First-principles data

| crystal | space group | system | method | remark | result |
|---|---|---|---|---|---|
| 4H-SiC | - | oxygen-vacancy pair (Oᵢ–V_Si), 4H polytype, charge +1, spin 1/2, on the hexagonal site of Si, about Cs symmetry | HSE06 | a lower, rearranged state exists | net spin on all the C atoms 0.90 electrons; net spin on all the O atoms 0.04 electrons; net spin on all the Si atoms 0.06 electrons |
| S_Al at the Σ3 (112)[11̄0] STGB in CsCl-type RuAl | - | one solute atom per 0.87 nm² | PBEsol | not checked against measurements | segregation energy from a substitutional site in bulk RuAl (negative if bound) (most stable site) -0.25 eV |
| Si–N bond cleavage by F⁻ in the silicon nitride cluster model Si(NH₂)₂F-NHSiH₃ in aqueous solution | - | 1 further explicit water, etchant at 1 mol/L, associative path | LC-ωPBE-D3(BJ)/SMD//B3LYP-D4 | this method missed its lab check; with so few waters the separated reactants lie too high, so the etchant seems too reactive; ωB97M-V's Si-N barriers are far below those from measured etch rates | Gibbs energy barrier at 25 °C (largest rise from the reactants or any minimum reached first) 91.9 kJ/mol; log10 of the Eyring rate per bond in s⁻¹ (25 °C, 1 mol/L of etchant) -3.3 |
| bare W(110) versus amorphous Si₃N₄ with 4.3 NH₂ and 4.3 NH per nm² | - | initial uptake of MoCl5 with no inhibitor, precursor at 10 Pa | transition-state theory on rev-vdW-DF2//r2SCAN+rVV10 (no better than guessing on published processes) | this method missed its lab check on sticking probabilities; first steps on ideal surfaces, not a film's selectivity; one patch of a glass that a learned potential made; the limits are for a further step that takes 1 s or no time; the slab has a lower form; this approach missed its lab check on selectivity; uptake on Si3N4 may be too high; uptake on W(110) may be too high | lower limit of log10 of the uptake rate on W(110) over that on Si3N4 (550 °C) 0.4; upper limit of log10 of the uptake rate on W(110) over that on Si3N4 (550 °C) 1.4 |
| an O vacancy near the interface of amorphous Al2O3 on amorphous InGaZn4O7 | - | 6.7 Å into the amorphous InGaZn4O7 from interface 2, at a site bonded to 1 Ga + 1 In + 1 Zn | TASK | one site in one model; a metastable level in HSE06; the glass itself may hold the carrier; the same calculation in HSE06 missed its lab check | transition level above valence band of amorphous InGaZn4O7 (+1/0) 0.37 eV |
| the transition state for diffusion of N into the Al-terminated Al3Ta(110) surface | - | 1.4 N atoms/nm², between its most stable site on the surface and that up to 2.15 Å deep | rev-vdW-DF2 | - | largest displacement of a host atom 0.40 Å; strain energy of the host lattice 0.70 eV |
| O-doped wurtzite Al₀.₇₅Sc₀.₂₅N with O on 6.25% of anion sites and charge-compensating vacancies on 2.08% of cation sites | - | (0001) film at -2% biaxial strain, one quasi-random Al35Sc12N45O3 cell, single domain | r2SCAN | not checked against measurements | piezoelectric constant e33 1.51 C/m²; piezoelectric constant e31 -0.73 C/m²; piezoelectric constant e15 -0.39 C/m²; piezoelectric constant e31,f of a clamped film -1.35 C/m² |
| Nb | Im-3m | free-standing 0.63 nm diameter [110] nanowire, 8 atoms per repeat | r2SCAN | not checked against measurements | excess energy over the bulk crystal (0 K) 1.819 eV/atom; excess energy per nominal surface area (0 K) 2.51 J/m² |
| MoP | P6̄m2 | suspended (101̄0)-oriented film, 3.08 nm in thickness,, 22 atomic layers, unlike faces with the top one P-terminated | RPBE on rescaled r2SCAN geometries | this method missed its lab check on elements' work functions | work function (mean of the top and bottom faces) 4.61 eV |
| SiO₂(101) surface (α-cristobalite) bearing 4.9 OH/nm² as single silanols | - | reaction O-H* + Hf(NEtMe)4 → O-Hf(NEtMe)3* + HNEtMe (first ligand exchange), 1.63 nm² cell | rev-vdW-DF2//r2SCAN+rVV10 | r2SCAN+rVV10 missed its lab check on barriers; a barrierless path may exist; a lower path may exist | activation barrier (from the adsorbed state) 0.02 eV; transition-state energy (relative to the separated reactants) -1.11 eV |
| amorphous Ga-Zn-O with Ga:Zn = 5:1 | - | O atom (bonded to 3 Ga and 1 Zn; 3.78 Å from the defect) at interstitial H (charge +1; as a hydroxyl; nearest metals Ga at 2.4 Å, Ga at 2.6 Å, Ga at 2.6 Å, Ga at 2.8 Å and Ga at 3.4 Å) | r2SCAN | such values missed their lab check; a learned potential made the glass; includes a lasting rearrangement of the glass | quadrupole coupling C_Q of ¹⁷O -1.67 MHz; field-gradient asymmetry η 0.67 |
| B-Nb2O5 | C2/c | interstitial P, with the pure elements as reservoirs | rev-vdW-DF2 with HSE06 band edges | a lower state may be missing; an unsure finite-size correction; not checked against measurements | formation energy with Fermi level in mid gap -3.64 eV; most stable charge with Fermi level in mid gap 5 e |
| α-AlF3(01-12) at its sixfold site | - | ligand transfer F* + Hacac → acac* + HF, which hands acac to a top Al atom (originally bonded to 6 F), 1.92 nm² cell | rev-vdW-DF2//r2SCAN+rVV10 | not checked against measurements | adsorption energy before reaction (negative if bound) -2.08 eV; reaction energy (from the separated reactants to the adsorbed products, before desorption) -1.97 eV; reaction energy (from the separated reactants to the separated products, in the surface's lowest form found) -1.05 eV |
| aqueous cleavage of the Si-Si bond of SiH-Si at a corner of a ten-atom cage cut from silicon and capped with H, as on a (111) face (a cluster model of silicon) by HF | - | 3 further explicit waters, etchant at 1 mol/L, associative path | ωB97M-V/SMD//B3LYP-D4 | this method missed its lab check; a structure keeps a stray imaginary mode | Gibbs energy of the intermediate relative to the separated reactants (adduct, 25 °C) 83.4 kJ/mol |
| *Ni(CH₂CHCH₂)₂ → *Ni(CH₂CHCH₂)(CH₂CHCH) + *H over Ni(111) | - | - | r2SCAN+rVV10//rev-vdW-DF2 | this method puts whole depositions too far uphill | reaction energy (each species adsorbed separately) -0.52 eV |
| Ge-doped polar orthorhombic ZrO₂ (Pca2₁) with Ge on 6.25% of cation sites | - | clamped to the polar phase's (111) plane at 0% biaxial strain, in its own lowest orientation, one quasi-random Zr30Ge2O64 cell | r2SCAN+rVV10 | not checked against measurements | computed band gap (counting any defect levels) 4.3 eV |
| LaAg2Si2 | I4/mmm | r2SCAN structure | LAK | - | product ρλ of resistivity and mean free path (constant mean free path, along a) 21.9 ×10⁻¹⁶ Ω m²; product ρλ of resistivity and mean free path (constant mean free path, along c) 19.2 ×10⁻¹⁶ Ω m²; product ρλ of resistivity and mean free path (constant mean free path, from the conductivity's mean over directions) 20.9 ×10⁻¹⁶ Ω m² |
| a free-standing (101) film of 5 cation layers cut from tetragonal (P42/nmc) Hf0.5Zr0.5O2 | - | indexed on a 3.6 × 3.6 × 5.2 Å cell, Hf and Zr in alternate planes, 2×1 cell, bare | PBEsol on r2SCAN+rVV10 geometries | not checked against measurements | surface energy (mean of both faces) 1.2 J/m2; energy relative to the bulk monoclinic (P21/c) phase 448.8 meV per cation; energy of the crystal that it was cut from relative to the bulk monoclinic (P21/c) phase 106.6 meV per cation; magnitude of the difference between its faces' vacuum levels 0.02 eV |
| GaAs | F4̄3m | substitutional Be on the Ga site at the Ga-core 30° Shockley partial, Burgers vector 1/6⟨112⟩, line along ⟨110⟩, glide plane (111), core structure: glide set, with its core atoms paired along the line, one defect per 16.0 Å of line | r2SCAN | this method missed its lab check in Si; includes the potential of a charged line, which depends on the cell | binding energy to the dislocation (positive if they attract, Fermi level 0.18 eV above the valence band) 0.74 eV; binding energy to the dislocation (positive if they attract, Fermi level 0.88 eV above the valence band) -0.10 eV |
| amorphous In-Ga-Zn-O (In:Ga:Zn = 1:4:1) | - | Ga atom (bonded to 4 O at 1.83 to 1.87 Å) (the 2nd highest in coupling of 4 such), defect-free, quenched sample 1 | HSE06 on r2SCAN geometries | such values missed their lab check; a learned potential made the glass | quadrupole coupling C_Q of ⁷¹Ga 8.6 MHz |
| RhAl | Pm-3m | free-standing 1.84 nm diameter [100] nanowire, 60 atoms per repeat, as Al30Rh30, 300 K, current along the wire | RPBE on rescaled r2SCAN geometries | not checked against measurements | ballistic conductance 14.6 G₀; ballistic conductance per cross-sectional area 0.414 ×10¹⁵ S/m²; ratio to the bulk's ballistic conductance per area 0.864; ratio to the bulk's conductivity (at the same constant relaxation time) 0.776 |
| HCOOH adsorbed on a β-Si₃N₄(0001) surface terminated with 6.0 NH₂ nm⁻² and 6.0 NH nm⁻² | - | coverage 0.67 per nm², intact | r2SCAN+rVV10 | - | shortest hydrogen bond (O-H···N, from the adsorbate's H to the acceptor) 1.52 Å; largest change in O-H bond length on adsorption 0.101 Å; largest change in C-O bond length on adsorption -0.034 Å; largest change in C-H bond length on adsorption 0.005 Å |
| Ru(0001) (clean surface) | - | O atom (bonded to Mo, and to Ru of the surface; one of 2 alike) of intact adsorbed MoO2Cl2, coverage 0.99 per nm² | RPBE ΔSCF on r2SCAN+rVV10 geometries | not checked against measurements; partly dissociated, with a bond stretched by over 18%; at best metastable, as a reacted form is lower | core-level O 1s binding-energy shift (relative to O bonded to Mo in gaseous MoO2Cl2, after adding the adsorbate-free surface's work function) -3.52 eV |
| gas-phase dissociation NiCpH → NiH + Cp | - | - | ωB97M-V//ωB97X-D3(BJ) | not checked against measurements; unsure, as CCSD(T) disagrees | bond dissociation energy at 0 K 2.71 eV |